DFT results

Mo$_{2}$NbSi$_{4}$V [Pmm2] was studied in HSEsol+SOC, where its theoretical band gap equals 0.00 eV.

CaAu2InS4 [I-42m] was studied in HSE06, where its theoretical band gap equals 0.00 eV.

Within PBEsol, As$_{2}$Ba$_{3}$O$_{8}$ [R$\bar{3}$m] (at the lattice parameters of Ba$_{3}$V$_{2}$O$_{8}$) (remark: doubtful: two programs disagree under PBEsol) is found to have a theoretical band gap of 4.32 eV.

Within HSE06, AsB$_{4}$PSb$_{2}$ [R3m] is found to have a theoretical band gap of 1.09 eV.

Within r²SCAN, Ba4CuZn [P4/mmm] (on the lattice of Ba4AgZn) is found to have a theoretical band gap of 0.00 eV.

Cu$_{4}$GeS$_{6}$Sn [Cm] was studied in r²SCAN, where its theoretical band gap equals 0.00 eV.

Within LDA, O [P4$_{2}$/mnm] is found to have a theoretical band gap of 0.00 eV.

Ag$_{2}$GeMgS$_{4}$ [P$\bar{4}$2m] (at the lattice parameters of MgAg$_{2}$SnS$_{4}$) was studied in HSE06, where its theoretical band gap equals 1.67 eV.